Relaxed structures from a DFT study of these cases:
- an O vacancy with added H near the interface of orthorhombic Hf0.5Zr0.5O2(100) on amorphous SiO2
- an O vacancy near the interface of orthorhombic Hf0.5Zr0.5O2(100) on amorphous SiO2

They can include metastable forms and reference structures, such as a clean host or a free molecule. Learned potentials proposed many of the starting structures, and made any amorphous part.

A periodic cell (HHf25O173Si37Zr25, charge -1), relaxed in r2SCAN:
261
Lattice="11.3069 0 0 0.0483 11.343 0 0 0 25.8547" pbc="T T T"
O 11.18 10.257 0.021
O 2.903 5.984 0.147
O 6.728 1.051 0.153
O 4.972 7.638 0.231
O 7.29 8.834 0.25
O 9.303 1.846 0.254
O 0.379 6.758 0.27
O 2.443 10.88 0.348
O 4.899 4.105 0.387
Zr 9.125 4.09 0.921
Zr 2.42 1.818 0.966
Hf 1.114 4.965 0.962
Hf 3.556 9.248 1.006
Zr 11.296 8.578 1.153
Hf 5.919 2.758 1.343
Zr 4.652 5.817 1.295
Zr 6.827 10.68 1.271
Hf 10.46 0.592 1.432
Hf 8.249 7.364 1.354
O 8.793 10.724 1.735
O 4.256 1.588 1.784
O 10.923 3.66 1.823
O 6.616 6.17 1.826
O 1.862 8.424 1.853
O 7.687 3.304 2.414
O 5.313 10.07 2.4
O 0.925 1.07 2.469
O 2.025 3.384 2.462
O 9.909 7.909 2.518
O 3.181 5.565 2.641
O 8.907 5.586 2.56
O 4.159 7.896 2.642
O 6.482 1.008 2.741
O 11.035 10.211 2.673
O 0.691 6.117 2.917
O 7.485 8.642 2.948
O 5.282 4.034 2.988
O 3 10.729 3.037
O 9.776 1.602 3.102
Zr 4.588 0.497 3.62
Zr 0.253 2.838 3.622
Zr 7.064 5.105 3.635
Zr 2.422 7.322 3.61
Zr 9.259 9.681 3.704
Hf 5.65 8.58 3.949
Hf 7.942 1.8 4.017
Hf 3.424 4.069 4.018
Hf 10.3 6.289 4.003
Hf 1.245 10.871 3.983
O 5.813 6.517 4.444
O 3.495 1.981 4.465
O 10.324 4.231 4.509
O 1.235 8.779 4.484
O 8.081 11.082 4.514
O 0.496 1.273 5.043
O 9.566 8.077 5.034
O 5.057 10.327 5.032
O 7.286 3.547 5.05
O 2.746 5.806 5.113
O 1.672 3.547 5.238
O 8.462 5.82 5.207
O 6.177 1.286 5.339
O 3.936 8.075 5.251
O 10.704 10.372 5.27
O 4.676 4.245 5.716
O 0.177 6.51 5.708
O 6.955 8.799 5.662
O 2.46 11.072 5.723
O 9.159 2.005 5.755
Zr 2.296 1.795 6.298
Zr 9.095 4.075 6.301
Zr 4.564 6.341 6.282
Zr 0.064 8.622 6.272
Zr 6.841 10.879 6.293
Hf 10.358 0.624 6.62
Hf 8.113 7.417 6.587
Hf 3.641 9.672 6.616
Hf 5.847 2.87 6.67
Hf 1.355 5.129 6.662
O 6.421 6.221 7.096
O 1.918 8.543 7.118
O 4.124 1.73 7.19
O 10.938 3.968 7.163
O 8.671 10.827 7.162
O 0.816 1.127 7.623
O 9.878 7.95 7.632
O 7.609 3.429 7.72
O 3.135 5.656 7.694
O 5.391 10.232 7.668
O 8.771 5.684 7.839
O 11.026 10.216 7.835
O 1.978 3.393 7.949
O 4.268 7.977 7.861
O 6.507 1.161 7.991
O 0.738 6.264 8.342
O 7.497 8.556 8.318
O 9.747 1.751 8.423
O 5.22 3.946 8.428
O 3.045 10.807 8.383
Zr 6.927 5.221 8.925
Zr 2.493 7.434 8.891
Zr 9.194 9.746 8.897
Zr 4.725 0.644 8.988
Zr 0.159 2.889 8.968
Hf 10.196 6.427 9.186
Hf 1.199 10.838 9.167
Hf 5.687 8.709 9.299
Hf 7.913 1.928 9.367
Hf 3.409 4.04 9.369
O 1.189 8.776 9.645
O 5.676 6.609 9.68
O 10.292 4.362 9.824
O 8.235 11.274 9.944
O 3.491 1.968 9.997
O 0.579 1.221 10.153
O 9.592 8.161 10.23
O 2.706 5.827 10.267
O 5.127 10.465 10.276
O 7.282 3.709 10.422
O 8.393 5.987 10.398
O 10.685 10.392 10.374
O 3.877 8.209 10.543
O 1.577 3.551 10.645
O 6.163 1.466 10.66
O 7.009 8.96 10.935
O 11.291 6.552 11.027
O 9.15 2.212 11.146
O 4.641 4.302 11.067
O 2.226 10.853 11.136
Zr 9.025 4.289 11.51
Zr 4.43 6.412 11.47
Zr 0.124 8.678 11.461
Zr 2.139 1.581 11.557
Hf 10.018 0.439 11.696
Zr 6.724 10.974 11.709
Hf 8.227 7.574 11.84
Hf 1.204 5.269 11.889
Hf 5.883 3.058 12.16
O 6.368 6.396 12.156
O 1.827 8.239 12.279
Hf 3.343 9.532 12.315
O 10.834 3.998 12.555
O 8.464 11.13 12.579
O 0.243 1.51 12.687
O 2.979 5.832 12.856
O 9.869 8.22 12.886
O 3.459 1.002 12.963
O 8.766 5.833 12.984
O 10.983 10.348 12.95
O 5.152 10.402 13.115
O 6.063 1.281 13.181
O 7.447 3.832 13.245
O 4.607 7.76 13.197
O 1.857 3.314 13.292
Si 0.241 2.9 13.508
O 7.277 8.319 13.521
O 4.494 3.438 13.597
Si 6.103 7.258 13.579
Si 4.763 0.515 13.82
O 0.769 5.891 13.793
Si 10.321 9.313 14.032
Si 7.831 5.174 14.169
O 2.677 9.887 14.16
Si 3.126 3.527 14.423
Si 2.247 6.155 14.353
O 6.502 6.047 14.624
O 0.291 8.732 14.812
O 11.019 2.761 14.973
O 9.194 9.668 15.126
O 2.857 4.913 15.2
O 2.518 7.482 15.207
Si 1.851 8.969 15.193
O 4.666 0.665 15.437
O 2.766 2.344 15.468
O 8.76 5.011 15.464
O 0.378 0.43 16.07
Si 3.99 1.826 16.396
Si 10.955 1.864 16.351
O 9.485 7.417 16.413
O 4.905 3.165 16.532
Si 9.201 9.008 16.632
O 9.445 1.55 16.707
Si 9.471 5.824 16.696
O 1.767 9.623 16.684
O 10.938 5.213 16.991
O 7.356 2.823 17.183
Si 0.54 10.576 17.171
O 7.78 9.175 17.423
O 10.459 9.725 17.387
O 0.425 2.753 17.465
Si 6.011 3.48 17.689
O 3.545 1.403 17.902
Si 8.603 2.109 18.093
O 6.125 5.062 18.071
O 8.671 5.549 18.053
Si 0.033 4.154 18.192
O 7.873 0.606 18.551
O 0.88 11.326 18.563
Si 7.341 5.747 18.911
Si 7.103 8.896 18.9
O 5.467 2.738 19.027
O 1.366 4.667 18.983
H 10.331 4.102 19.23
O 7.19 7.318 19.153
O 5.512 9.174 19.247
Si 4.16 1.871 19.355
O 1.631 7.14 19.725
Si 8.438 11.312 19.923
O 7.939 9.757 19.983
Si 0.278 11.022 20.028
O 10.033 11.303 20.115
O 4.589 0.551 20.161
Si 1.538 5.618 20.257
O 0.558 9.461 20.259
O 3.251 2.715 20.439
O 7.511 5.075 20.366
O 3.167 9.052 20.619
Si 1.678 8.422 20.704
Si 4.789 8.961 20.699
O 2.915 5.254 21.006
O 0.972 0.559 21.154
O 7.851 0.765 21.224
O 5.219 4.184 21.285
O 5.214 7.546 21.379
Si 3.665 3.918 21.478
O 0.407 5.587 21.458
Si 6.713 4.589 21.668
Si 4.701 0.266 21.753
O 5.261 10.081 21.786
O 7.454 3.277 22.242
O 1.191 7.968 22.191
O 3.264 0.414 22.434
Si 7.266 1.679 22.373
O 5.696 1.289 22.52
Si 1.693 0.692 22.572
O 6.576 5.782 22.771
Si 0.561 6.572 22.753
Si 5.526 7.013 22.873
O 3.408 3.686 23.072
O 1.414 2.158 23.206
O 10.486 6.648 23.606
O 4.169 6.629 23.658
O 1.2 10.94 23.66
O 8.068 1.341 23.759
O 1.683 6.112 23.818
O 6.233 8.188 23.76
Si 2.549 2.855 24.162
Si 2.871 6.884 24.625
O 3.337 1.726 24.997
O 2.696 8.421 25.118
Si 7.923 1.872 25.249
Si 10.238 6.397 25.211
Si 5.91 8.659 25.247
Si 1.13 11.092 25.248
O 1.904 3.568 25.531
O 10.719 4.759 25.522
O 7.446 3.379 25.617
O 5.225 10.082 25.62
O 0.596 1.212 25.797
O 8.673 5.864 25.775
O 9.713 7.944 25.789

A periodic cell (HHf25O173Si37Zr25, charge +3), relaxed in r2SCAN:
261
Lattice="11.3069 0 0 0.0483 11.343 0 0 0 25.8547" pbc="T T T"
O 9.695 7.992 0.021
O 11.224 10.255 0.042
O 6.739 1.073 0.112
O 2.891 6.007 0.074
O 9.321 1.87 0.239
O 4.964 7.639 0.198
O 0.381 6.802 0.266
O 7.285 8.844 0.262
O 4.894 4.122 0.359
O 2.491 10.938 0.374
Zr 2.425 1.85 0.934
Zr 9.12 4.125 0.919
Hf 1.116 5.003 0.942
Hf 3.583 9.292 1.022
Zr 11.298 8.592 1.207
Zr 6.833 10.707 1.245
Hf 5.915 2.779 1.318
Zr 4.637 5.834 1.265
Hf 10.466 0.604 1.415
Hf 8.227 7.395 1.401
O 8.796 10.744 1.733
O 4.254 1.607 1.764
O 10.926 3.708 1.808
O 6.585 6.201 1.846
O 1.886 8.459 1.847
O 0.93 1.089 2.448
O 7.675 3.327 2.397
O 2.024 3.395 2.435
O 5.308 10.09 2.369
O 3.142 5.581 2.586
O 8.89 5.605 2.574
O 4.172 7.902 2.64
O 9.896 7.932 2.567
O 6.488 1.023 2.72
O 11.032 10.237 2.689
O 0.676 6.167 2.904
O 5.265 4.056 2.966
O 7.476 8.678 2.972
O 3.009 10.737 3.05
O 9.78 1.631 3.085
Zr 4.592 0.52 3.601
Zr 0.249 2.853 3.594
Zr 7.045 5.12 3.624
Zr 2.418 7.341 3.59
Zr 9.256 9.707 3.711
Hf 5.64 8.6 3.942
Hf 7.943 1.82 3.994
Hf 3.414 4.084 3.98
Hf 10.289 6.31 4.001
Hf 1.251 10.892 3.975
O 3.489 1.995 4.458
O 10.33 4.249 4.513
O 5.811 6.541 4.46
O 1.236 8.798 4.492
O 8.084 11.113 4.528
O 0.496 1.288 5.036
O 7.288 3.558 5.042
O 5.058 10.346 5.026
O 2.748 5.816 5.079
O 9.558 8.1 5.061
O 1.666 3.561 5.225
O 8.453 5.839 5.216
O 6.163 1.305 5.324
O 3.924 8.094 5.259
O 10.7 10.389 5.28
O 4.68 4.26 5.694
O 0.175 6.533 5.707
O 6.948 8.824 5.683
O 2.456 11.089 5.737
O 9.16 2.022 5.753
Zr 4.567 6.346 6.248
Zr 2.295 1.808 6.273
Zr 9.097 4.088 6.274
Zr 0.062 8.636 6.255
Zr 6.84 10.9 6.272
Hf 10.358 0.64 6.599
Hf 5.846 2.887 6.638
Hf 1.345 5.138 6.625
Hf 8.112 7.438 6.572
Hf 3.639 9.684 6.605
O 6.419 6.25 7.106
O 4.119 1.767 7.205
O 10.929 3.986 7.182
O 1.906 8.58 7.152
O 8.668 10.851 7.184
O 0.807 1.141 7.631
O 7.607 3.451 7.721
O 3.123 5.661 7.656
O 9.866 7.98 7.657
O 5.387 10.248 7.675
O 8.776 5.7 7.849
O 11.03 10.22 7.847
O 1.959 3.401 7.944
O 4.264 7.992 7.881
O 6.511 1.171 7.986
O 0.729 6.301 8.321
O 9.741 1.775 8.435
O 5.231 3.987 8.412
O 7.496 8.58 8.352
O 3.045 10.823 8.401
Zr 0.144 2.892 8.944
Zr 6.935 5.249 8.883
Zr 2.484 7.428 8.85
Zr 9.19 9.765 8.879
Zr 4.722 0.642 8.96
Hf 1.193 10.846 9.144
Hf 10.197 6.462 9.166
Hf 7.901 1.96 9.335
Hf 3.416 4.031 9.293
Hf 5.682 8.736 9.284
O 5.685 6.644 9.688
O 1.248 8.793 9.743
O 10.345 4.417 9.873
O 3.488 1.96 9.991
O 8.274 11.317 9.994
O 0.558 1.202 10.176
O 2.706 5.797 10.201
O 9.618 8.192 10.284
O 5.114 10.473 10.306
O 7.27 3.74 10.429
O 8.396 6.026 10.417
O 10.692 10.385 10.377
O 6.166 1.482 10.648
O 3.832 8.209 10.599
O 1.569 3.507 10.654
O 4.626 4.302 11.035
O 0.053 6.63 10.981
O 7.016 8.999 10.963
O 9.16 2.267 11.141
O 2.24 10.834 11.199
Zr 4.465 6.396 11.403
Zr 0.11 8.704 11.438
Zr 2.148 1.579 11.519
Zr 9.015 4.324 11.489
Hf 10.009 0.486 11.643
Zr 6.763 11.014 11.686
Hf 1.181 5.238 11.766
Hf 8.221 7.613 11.85
Hf 5.879 3.084 12.087
O 6.368 6.428 12.185
Hf 3.418 9.561 12.302
O 10.817 4.061 12.57
O 1.845 8.165 12.61
O 8.491 11.178 12.609
O 2.93 5.886 12.731
O 0.243 1.563 12.753
O 9.887 8.246 12.924
O 10.992 10.401 12.922
O 3.48 1.203 12.974
O 8.759 5.871 13.036
O 5.108 10.485 13.104
O 6.087 1.34 13.18
O 7.419 3.851 13.243
O 4.564 7.79 13.209
O 1.849 3.455 13.376
Si 0.266 2.987 13.479
O 4.548 3.619 13.599
O 0.702 6.062 13.643
Si 6.066 7.307 13.587
O 7.251 8.357 13.55
Si 4.757 0.616 13.783
Si 2.07 6.871 13.789
Si 10.302 9.401 14.001
Si 7.73 5.212 14.111
O 2.671 10.105 14.14
Si 3.176 3.776 14.372
O 6.451 6.092 14.647
O 0.253 8.978 14.92
O 10.989 2.915 14.991
O 2.959 5.252 15.066
O 2.429 7.699 15.144
O 9.139 9.685 15.105
Si 1.848 9.227 15.196
O 4.663 0.793 15.407
O 8.609 5.006 15.509
O 2.917 2.732 15.609
Si 10.598 1.794 16.028
H 2.735 5.306 15.998
O 0.281 0.577 16.129
O 9.063 1.272 16.093
Si 4.13 1.986 16.373
Si 9.504 5.863 16.506
O 9.44 7.429 16.513
O 5.279 3.156 16.567
Si 9.182 9.068 16.598
O 1.781 9.862 16.715
O 10.954 5.144 16.784
Si 0.484 10.677 17.223
O 7.778 9.227 17.411
O 10.421 9.788 17.371
Si 8.692 1.766 17.588
O 10.249 2.689 17.594
O 7.658 2.929 17.635
Si 6.165 3.526 17.848
O 3.684 1.533 17.873
Si 10.545 4.288 18.096
O 6.447 5.109 18.103
O 9.08 5.205 18.195
O 0.561 0.19 18.591
O 8.632 0.639 18.663
Si 7.18 8.779 18.871
O 5.595 2.76 19.13
Si 7.612 5.684 19.077
O 7.774 7.264 19.089
O 5.58 8.682 19.125
Si 4.287 1.817 19.371
O 0.161 4.277 19.362
O 1.062 6.752 19.58
O 1.08 9.412 19.792
O 7.74 9.857 19.94
O 4.75 0.443 20.05
Si 0.411 10.845 20.054
Si 8.679 11.156 20.092
O 3.222 8.072 20.313
Si 0.952 5.334 20.366
Si 1.612 8.048 20.426
O 10.159 10.664 20.397
O 3.354 2.573 20.451
O 7.564 4.983 20.499
Si 4.768 8.463 20.545
O 2.437 4.889 20.727
O 5 4.504 21.114
O 1.016 0.408 21.181
O 8.142 0.878 21.168
Si 3.527 3.906 21.397
O 5.512 7.283 21.352
O 4.887 9.726 21.531
Si 4.744 11.316 21.619
Si 6.508 4.528 21.699
O 0.085 5.479 21.705
O 0.938 7.935 21.898
O 6.979 3.058 22.112
O 3.331 0.375 22.324
Si 7.259 1.498 22.366
O 5.895 0.657 22.452
Si 1.768 0.629 22.589
Si 0.411 6.665 22.795
O 6.525 5.581 22.923
Si 5.584 6.917 22.94
O 3.366 3.75 22.999
O 1.469 2.125 23.119
O 4.13 6.694 23.582
O 8.115 1.4 23.73
O 1.651 6.31 23.735
O 10.39 6.829 23.677
O 1.301 10.899 23.687
O 6.287 8.13 23.764
Si 2.539 2.883 24.124
Si 2.864 6.973 24.605
O 3.359 1.774 24.942
O 2.713 8.499 25.109
Si 7.944 1.903 25.242
Si 5.924 8.657 25.24
Si 10.2 6.463 25.268
Si 1.174 11.085 25.274
O 1.871 3.6 25.466
O 10.699 4.822 25.505
O 7.459 3.408 25.592
O 5.242 10.088 25.578
O 0.615 1.217 25.764
O 8.645 5.909 25.804

A periodic cell (HHf25O173Si37Zr25, charge +1), relaxed in r2SCAN:
261
Lattice="11.3069 0 0 0.0483 11.343 0 0 0 25.8547" pbc="T T T"
O 9.695 7.998 0.021
O 11.225 10.269 0.036
O 6.747 1.075 0.092
O 2.892 6.011 0.109
O 9.319 1.86 0.221
O 4.965 7.649 0.226
O 0.369 6.796 0.294
O 7.283 8.846 0.281
O 4.907 4.128 0.362
O 2.49 10.939 0.366
Zr 2.436 1.853 0.927
Zr 9.121 4.116 0.907
Hf 1.112 4.989 0.931
Hf 3.58 9.293 1.027
Zr 11.299 8.606 1.199
Zr 6.836 10.719 1.236
Hf 5.929 2.775 1.305
Zr 4.646 5.834 1.276
Hf 10.469 0.611 1.409
Hf 8.238 7.394 1.407
O 8.798 10.739 1.729
O 4.266 1.605 1.763
O 10.924 3.691 1.802
O 6.595 6.198 1.846
O 1.879 8.46 1.858
O 7.683 3.327 2.389
O 2.029 3.404 2.429
O 5.326 10.093 2.379
O 0.933 1.09 2.45
O 3.173 5.586 2.616
O 8.897 5.603 2.575
O 9.912 7.93 2.568
O 6.498 1.028 2.709
O 4.167 7.916 2.65
O 11.033 10.241 2.687
O 0.689 6.144 2.92
O 5.276 4.044 2.968
O 7.489 8.657 2.989
O 3.014 10.738 3.046
O 9.78 1.628 3.083
Zr 4.601 0.521 3.601
Zr 0.256 2.852 3.594
Zr 7.05 5.118 3.626
Zr 2.419 7.337 3.6
Zr 9.259 9.703 3.715
Hf 5.645 8.599 3.948
Hf 7.947 1.817 3.994
Hf 3.422 4.081 3.99
Hf 10.296 6.304 4.003
Hf 1.254 10.89 3.975
O 3.486 1.989 4.452
O 10.33 4.24 4.511
O 5.811 6.536 4.457
O 1.235 8.796 4.496
O 8.08 11.108 4.521
O 0.493 1.286 5.034
O 7.291 3.554 5.038
O 5.055 10.344 5.027
O 2.745 5.813 5.092
O 9.558 8.097 5.061
O 1.669 3.558 5.224
O 8.458 5.833 5.216
O 6.162 1.301 5.314
O 3.927 8.09 5.262
O 10.703 10.386 5.281
O 4.681 4.255 5.694
O 0.174 6.529 5.71
O 6.946 8.819 5.686
O 2.453 11.084 5.735
O 9.157 2.013 5.751
Zr 2.289 1.804 6.279
Zr 9.095 4.083 6.282
Zr 4.565 6.345 6.26
Zr 0.058 8.633 6.266
Zr 6.837 10.899 6.279
Hf 10.353 0.634 6.609
Hf 5.845 2.88 6.643
Hf 1.345 5.134 6.634
Hf 8.111 7.431 6.58
Hf 3.635 9.68 6.612
O 6.42 6.238 7.101
O 4.116 1.755 7.193
O 10.926 3.978 7.177
O 1.901 8.574 7.153
O 8.668 10.836 7.174
O 0.807 1.132 7.627
O 7.605 3.443 7.716
O 3.123 5.656 7.658
O 9.866 7.968 7.655
O 5.385 10.242 7.671
O 8.772 5.691 7.85
O 1.954 3.397 7.94
O 4.259 7.984 7.875
O 11.023 10.215 7.856
O 6.505 1.169 7.974
O 0.725 6.29 8.323
O 7.493 8.567 8.345
O 9.737 1.768 8.428
O 5.225 3.972 8.405
O 3.039 10.812 8.4
Zr 6.932 5.236 8.897
Zr 2.482 7.42 8.866
Zr 9.182 9.757 8.895
Zr 4.718 0.643 8.971
Zr 0.142 2.883 8.953
Hf 10.194 6.449 9.18
Hf 1.192 10.831 9.163
Hf 7.897 1.946 9.346
Hf 3.411 4.019 9.308
Hf 5.678 8.726 9.289
O 5.677 6.631 9.675
O 1.23 8.776 9.744
O 10.338 4.399 9.871
O 3.47 1.95 9.974
O 8.235 11.298 9.955
O 0.547 1.195 10.165
O 2.696 5.787 10.197
O 9.613 8.179 10.277
O 5.109 10.466 10.292
O 7.27 3.728 10.425
O 8.394 6.008 10.416
O 10.681 10.377 10.393
O 6.151 1.478 10.638
O 3.829 8.199 10.581
O 1.572 3.498 10.654
O 7.005 8.985 10.947
O 4.629 4.298 11.019
O 0.036 6.609 10.993
O 9.146 2.241 11.141
O 2.218 10.822 11.197
Zr 4.445 6.387 11.405
Zr 2.123 1.582 11.541
Zr 9.008 4.306 11.512
Zr 0.108 8.687 11.468
Hf 10.027 0.475 11.677
Zr 6.741 11.005 11.689
Hf 1.15 5.212 11.804
Hf 8.21 7.6 11.852
Hf 5.867 3.083 12.117
O 6.351 6.421 12.165
Hf 3.389 9.549 12.326
O 10.811 4.022 12.571
O 1.847 8.132 12.602
O 8.481 11.14 12.572
O 0.255 1.553 12.726
O 2.917 5.862 12.721
O 3.494 1.196 12.931
O 9.863 8.25 12.91
O 10.987 10.381 12.933
O 8.746 5.86 13.026
O 5.094 10.476 13.1
O 6.08 1.328 13.167
O 7.417 3.852 13.237
O 4.553 7.769 13.207
O 1.811 3.428 13.414
Si 0.211 2.942 13.55
O 7.232 8.346 13.53
O 4.514 3.63 13.575
O 0.693 6.055 13.647
Si 6.059 7.284 13.581
Si 4.75 0.611 13.789
Si 2.084 6.824 13.835
Si 10.281 9.389 14.021
Si 7.752 5.197 14.146
O 2.631 10.099 14.116
Si 3.154 3.765 14.389
O 6.446 6.073 14.63
O 0.243 8.905 14.88
O 10.853 2.834 14.976
O 2.907 5.281 15.03
O 2.437 7.717 15.15
O 9.126 9.674 15.11
Si 1.809 9.235 15.201
O 4.605 0.803 15.381
O 8.633 5.018 15.51
O 2.966 2.765 15.643
O 8.877 1.328 16.021
H 2.744 5.351 15.976
O 0.063 0.566 16.119
Si 10.367 1.838 16.187
Si 4.207 2.014 16.404
Si 9.525 5.859 16.544
O 9.408 7.423 16.468
O 5.306 3.218 16.567
Si 9.167 9.052 16.613
O 1.719 9.923 16.673
O 11.01 5.231 16.765
Si 7.675 1.157 17.24
Si 0.401 10.732 17.198
O 7.752 9.176 17.395
O 10.427 9.715 17.386
O 10.577 2.742 17.547
O 7.752 2.851 17.673
Si 6.304 3.485 17.829
O 3.701 1.57 17.884
Si 10.655 4.245 18.029
O 6.524 5.102 18.072
O 9.148 5.223 18.178
O 8.671 0.572 18.511
O 0.583 0.187 18.58
Si 7.205 8.77 18.882
Si 7.682 5.664 19.042
O 5.584 2.863 19.142
O 7.798 7.254 19.105
O 5.598 8.672 19.142
O 0.219 4.37 19.343
Si 4.33 1.873 19.362
O 1.111 6.824 19.624
O 1.058 9.46 19.881
O 7.773 9.843 19.937
Si 8.665 11.214 19.939
Si 0.374 10.902 20.046
O 4.764 0.49 20.058
Si 0.985 5.382 20.356
O 3.242 8.17 20.366
O 10.135 10.745 20.407
O 3.38 2.599 20.473
O 7.602 5.011 20.497
Si 1.634 8.113 20.48
Si 4.802 8.51 20.563
O 2.468 4.941 20.762
O 8.08 0.891 21.077
O 1.004 0.468 21.172
O 5.026 4.543 21.153
Si 3.555 3.935 21.396
O 5.496 7.307 21.384
O 4.969 9.774 21.547
Si 4.719 0.018 21.613
Si 6.554 4.554 21.68
O 0.116 5.51 21.708
O 0.998 7.958 21.971
O 7.024 3.097 22.134
O 3.332 0.356 22.328
Si 7.278 1.519 22.303
O 5.878 0.739 22.474
Si 1.772 0.641 22.562
Si 0.44 6.671 22.806
O 6.563 5.602 22.925
Si 5.597 6.913 22.949
O 3.385 3.765 23.009
O 1.49 2.127 23.142
O 4.153 6.679 23.627
O 8.131 1.397 23.691
O 10.413 6.835 23.689
O 1.299 10.915 23.678
O 1.654 6.287 23.781
O 6.293 8.126 23.79
Si 2.566 2.89 24.117
Si 2.874 6.961 24.622
O 3.386 1.791 24.96
O 2.714 8.488 25.129
Si 7.95 1.898 25.196
Si 10.206 6.465 25.268
Si 5.924 8.657 25.254
Si 1.176 11.099 25.258
O 1.886 3.601 25.468
O 10.703 4.817 25.501
O 7.47 3.403 25.578
O 5.242 10.089 25.591
O 0.621 1.227 25.768
O 8.654 5.91 25.809
